DFT results

Within ωB97M-V/SMD//B3LYP-D4, Ge-Si bond breaking by HCl(aq) in SiGe modeled as a Ge(SiH3)(OH)2-SiH3 cluster (adduct-free direct pathway, 1 M etchant as a preformed complex, 3 added explicit waters) (remark: this method missed its lab check) is found to have a relative electronic energy of the pre-reactive complex (separated reactants set to zero) of -53.8 kJ mol⁻¹, an electronic energy of the first transition state relative to the separated reactants (Ge-Cl forms and Ge-Si breaks) of 89.6 kJ/mol, an electronic energy of the post-cleavage intermediate (new group on the central atom) minus the sum of the electronic energies of the isolated reactants of 88.6 kJ mol⁻¹, an electronic energy of TS2 (2 H transfers) relative to the separated reactants of 97.5 kJ mol⁻¹ and a ΔE_elec of the product complex vs. separated reactants of -69.0 kJ mol⁻¹.
Within HISS + transition-state theory with a kT/h prefactor, a near-interface dangling-bond defect on a Si atom bonded to three O atoms, in SiO2 on (001) silicon (model 3) (3.6 Å into the amorphous SiO2 from interface 2, total charge +1, reaction: Si-H + H on an anion → bare Si + H2) (remark: one path at one site in one model; the same calculation in HSE06 missed its lab check) is found to have a lg(kf/s⁻¹), ZPE-corrected, at 125 °C of 4.0, a lg(kf/s⁻¹), ZPE-corrected, at 400 °C of 7.9, a base-10 logarithm of the reverse rate constant (s⁻¹) including zero-point energy at 125 °C of 7.4 and a base-10 logarithm of the reverse rate constant (s⁻¹) including zero-point energy at 400 °C of 9.9.
Within r²SCAN, tetragonal W2B (space group I4/mcm) (r2SCAN-relaxed structure) (remark: the lattice has imaginary phonons at 295 K in one or more functionals) is found to have a ballistic conductance per unit area across the (001) plane of 0.964 ×10¹⁵ S/m², a ballistic conductance per unit area across the (100) plane of 0.825 ×10¹⁵ S/m², a ballistic conductance per unit area across the (110) plane of 0.866 ×10¹⁵ S/m², a ballistic conductance per unit area across the (101) plane of 0.917 ×10¹⁵ S/m² and a ballistic conductance per unit area across the (111) plane of 0.904 ×10¹⁵ S/m².
AlMe2Cl adsorbed on amorphous SiO2 with 4.1 F per nm² (associative (non-dissociative) adsorption at 0.69 nm⁻²) was studied in r²SCAN+rVV10 (remark: one small patch, and a learned potential made the glass; the surface is metastable, as it has a lower form; at best metastable, as a reacted form is lower in r2SCAN+rVV10), where its deformation energy of the surface equals 0.09 eV, its adsorbate contribution to the deformation energy equals 0.11 eV, its interaction energy (E_int) of the distorted fragments, adsorbate and surface equals -0.91 eV and its nonlocal dispersion component of E_ads equals -0.35 eV.
Within PBE0-D3(BJ)//ωB97X-D3(BJ), the gas-phase dissociative electron attachment e⁻ + n-C3F7I → n-C3F7 + I⁻ (parent molecule: heptafluoro-1-iodopropane) (remark: not checked against measurements) is found to have a thermochemical onset at 0 K of -0.87 eV.
Within LC-ωPBE-D3(BJ)/SMD//B3LYP-D4, the aqueous Ge(SiH3)(OH)2-SiH3 + F⁻ reaction (Ge–Si cleavage, SiGe cluster model) (associative pathway, 2 additional explicit waters, etchant concentration 1 mol/L) (remark: this method missed its lab check) is found to have a ΔG(separated reactants → reactant complex) at 25 °C of 10.2 kJ mol⁻¹, a G_rel of the 1st TS (forming Ge–F bond, 25 °C, zero at separated reactants) of 36.4 kJ mol⁻¹, a G_rel of the 1st intermediate (adduct, T = 25 °C, referenced to separated reactants) of 32.6 kJ mol⁻¹, a ΔG‡(TS2) with respect to the separated reactants for Ge–Si bond scission at 25 °C of 126.0 kJ mol⁻¹, a ΔG of the second intermediate vs. separated reactants (bond broken, new group bound to the center, 25 °C) of 119.8 kJ mol⁻¹ and a G_rel of the 3rd TS (H transfer, T = 25 °C, zero at separated reactants) of 121.6 kJ mol⁻¹.
AlN in the sodium chloride structure with Be occupying 2.08% of the cation positions and O occupying 2.08% of the anion positions (fully relaxed Al47BeN47O supercell, one special quasi-random structure) was studied in PBEsol (remark: the same calculation in r2SCAN+rVV10 missed its lab check), where its energy difference from the wurtzite phase, E − E_wurtzite equals 213.9 meV per formula unit.
A C atom (bonded to H and 2 O) of intact adsorbed HCOOH on hydroxylated monoclinic HfO2(-111), with 2.3 terminal OH and 2.3 bridging OH per nm² (coverage 0.76 per nm²) was studied in HSE06 ΔSCF on r²SCAN+rVV10 geometries (remark: not checked against measurements; at best metastable, as a reacted form is lower; less sure, as electrons probably drifted into a level that the hole pulls down), where its shift in carbon 1s binding energy from that of carbon bonded to H and 2 O in HCOOH vapour equals -1.08 eV.
Within transition-state theory on r²SCAN+rVV10, triethylaluminium adsorbed on a full inhibitor layer of aniline (bound by aniline → C6H6N* + ½ H2; 1.9 per nm²) on bare ruthenium(0001) (in-plane cell area 1.57 nm²) (remark: not checked against measurements; with estimated vibrations) is found to have an activation energy for molecular desorption from the Arrhenius equation at 250 °C of 1.93 eV, a log₁₀ of the Arrhenius prefactor for desorption of the intact molecule, in s⁻¹, at 250 °C of 19.9, a log10 of the first-order rate constant for molecular desorption in s⁻¹ at 150 °C of -3.1, a log10 of the first-order rate constant for molecular desorption in s⁻¹ at 250 °C of 1.3 and a log10 of the first-order rate constant for molecular desorption in s⁻¹ at 350 °C of 4.2.
Within PBEsol, monoclinic (P21/c) Hf0.5Zr0.5O2 with Al on 12.5% of the cation sites and W on 6.25% of the cation sites (stress-free, one quasi-random Hf13Zr13Al4W2O64 cell) is found to have a direction-averaged clamped-strain static permittivity of 20.6, a lowest principal static κ at fixed strain of 16.2, a middle eigenvalue of the static dielectric tensor at fixed strain of 20.9 and a maximum principal value of the clamped static dielectric tensor (constant strain) of 24.7.
Within HSE06-D3(BJ)//r²SCAN+rVV10 with a ωB97M-V cluster correction, the reaction H2O(g) → OH* + H* (dissociative adsorption) at the two atoms of one dimer (bare Ge and bare Ge) on otherwise H-passivated Ge(001)-2×1 surface (in-plane supercell area 2.56 nm²) (remark: r2SCAN+rVV10 missed its lab check on barriers) is found to have an activation energy from the adsorbed state of 0.92 eV, a transition-state energy relative to the separated reactants of 0.29 eV and a reverse activation energy of 1.71 eV.
Within ωB97M-V/SMD//B3LYP-D4 with 12 explicit outer waters plus a DLPNO-CCSD(T) correction found without them, the aqueous acid–base equilibrium CH4N5⁺ ⇌ H⁺ + CH3N5 (ligand, in any protonation state: 5-aminotetrazolate) (remark: the method's mean absolute error on like measurements is 1.0 log units; a structure keeps a stray imaginary mode) is found to have a pK_a at 25 °C of -0.5.
Within RPBE//rev-vdW-DF2, the reaction NiCl* → Ni* + Cl* on Ni-terminated δ-Ni2Si(100) (axes b < a < c) (remark: this method puts whole depositions too far uphill) is found to have a ΔrE for separately adsorbed species of 0.07 eV.
An In atom (with a share of the trapped electrons; neighbours O at 2.10, 2.24 and 2.25 Å; nearest metal Zn at 3.02 Å; 3.65 Å from the defect) at interstitial H (charge -1; as a hydroxyl; nearest metals Zn at 2.2 Å, Zn at 2.3 Å, In at 2.5 Å, In at 2.6 Å and In at 2.7 Å) in a-InGaZnO4 obtained at a quenching rate of 270 K ps⁻¹ was studied in LAK on r²SCAN geometries (remark: such values missed their lab check, which had only other elements; a learned potential made the glass; metals trap two of the electrons, and in HSE06 such forms are almost never as stable as charge +1; includes a lasting rearrangement of the glass), where its ¹¹⁵In quadrupolar coupling constant C_Q equals -368 MHz and its η (EFG) equals 0.13.
Within ωB97M-V/SMD//B3LYP-D4 with no outer waters, the aqueous species Fe(C2H9N2)(OH)(H2O)4³⁺ (octahedral, sextet, ligand bound by 1 amine N, protonated at amine N; ligand, in any protonation state: ethylenediamine) is found to have an E(HOMO) of -10.994 eV, an E(LUMO) (may correspond to a diffuse state) of -1.636 eV, a gas-to-solution transfer energy (continuum solvent model) of -1748.9 kJ mol⁻¹ and a dipole moment relative to the centre of mass of 4.62 D.
the (100) surface of anatase (I41/amd) TiO2 (with water at a chemical potential of -1.5 eV from a free molecule's energy at 0 K, lowest termination found) was studied in r²SCAN+rVV10 (remark: not checked against measurements), where its surface energy equals 0.98 J/m² and its water coverage equals 0 H2O per nm².
A Ga atom (bonded to 4 O; 3.45 Å from the defect) at an O vacancy holding one H (charge +1; as H on metal; the missing O was bonded to 3 Ga; nearest metals Ga at 1.8 Å, Ga at 1.8 Å, Ga at 2.6 Å, Ga at 3.1 Å and Ga at 3.4 Å) in amorphous form of Ga2O3 was studied in r²SCAN (remark: not checked against measurements; a learned potential made the glass; without the cell's charged background, about 0.2 eV higher per unit of positive charge; with the core hole its sign may differ), where its initial-state Ga 1s core-level binding energy shift relative to the Ga average in the defect-free film equals 0.40 eV and its ΔEB(Ga 1s, initial state) with respect to the same site in the defect-free cell equals 0.09 eV.
a single Cu adatom on Ir(111) with a quarter monolayer of O was studied in transition-state theory on r²SCAN+rVV10 (remark: not checked against measurements; the added element's arrangement is assumed), where its per-path rate constant for hopping in the lowest-barrier direction at 25 °C equals 1.8e+07 s⁻¹, its per-path rate constant for hopping in the lowest-barrier direction at 100 °C equals 1.9e+08 s⁻¹, its per-path rate constant for hopping in the lowest-barrier direction at 250 °C equals 2.9e+09 s⁻¹ and its per-path rate constant for hopping in the lowest-barrier direction at 400 °C equals 1.3e+10 s⁻¹.
the gas-phase reaction Al(iPr)3 → AlH(iPr)2 + propene was studied in ωB97M-V//PBE0-D3(BJ) (remark: this method missed its lab check), where its single-step barrier height in enthalpy at 298 K equals 115.8 kJ mol⁻¹, its Gibbs free energy of activation at 298 K and 1 bar (one step) equals 123 kJ mol⁻¹, its Gibbs free energy of activation at 500 K and 1 bar (one step) equals 126 kJ mol⁻¹ and its Gibbs free energy of activation at 700 K and 1 bar (one step) equals 129 kJ mol⁻¹.
Within ωB97M-V//ωB97X-D3(BJ), the gas-phase ion-pair formation e⁻ + SiMeBr2 → SiBr2⁻ + CH3⁺ + e⁻ (remark: not checked against measurements) is found to have a thermochemical onset at 0 K of 10.33 eV.
Within RPBE, a symmetric Σ33 (554) [1-10] tilt boundary in bcc tantalum (remark: not checked against measurements) is found to have a separation energy of 3.70 J/m^2.
Within r²SCAN + T-matrix and Boltzmann transport, P replacing O in ZnO (-1 charge state, 1 × 10²⁰ defects per cm³, at 300 K within the relaxation time approximation, excluding scattering by free carriers) (remark: this method missed its lab check on dopants that give free carriers; the defect's scattering is probably a little low; the change in the bonds probably reaches beyond the atoms calculated) is found to have a phonon frequency at 50% cumulative lattice thermal conductivity of 1.9 THz and a MFP at the 50% point of the phonon thermal conductivity accumulation function of 100 nm.
Within r²SCAN+rVV10, a parallel two-layer stack with GaS (AbbA sites) below and SnS2 (CaB sites) above (stacking listed bottom to top, anions in uppercase, layers strained to a common in-plane lattice constant) (remark: not checked against measurements) is found to have an E_VBM relative to the top-surface vacuum level, at k = Γ + 0.24(K − Γ) of -6.346 eV, a VBM weight on layer 1 from the bottom of 93 %, a VBM weight on layer 2 from the bottom of 7 %, an EC(M) − E_vac,top of -5.133 eV, a projected weight of the lowest-energy conduction band state on layer 1 from the bottom of 1 % and a projected weight of the lowest-energy conduction band state on layer 2 from the bottom of 99 %.
Within PBEsol, anatase TiO2 with 1 Sr for Ti and 2 interstitial H in 8 formula units (lowest arrangement found, stress-free, space group P2, the ideal anatase cell's axes a ≤ b) (remark: the same calculation in r2SCAN+rVV10 missed its lab check) is found to have a soft TO mode frequency for E ∥ a of 249 cm-1, a soft phonon frequency for polarization along b of 249 cm-1, a soft-mode frequency along the c axis of 249 cm-1, a soft-mode fraction of the ionic dielectric constant along a of 0.10, a proportion of the ionic dielectric response along b arising from the soft phonon of 0.10 and a fraction of the c-axis ionic permittivity due to the soft mode of 0.14.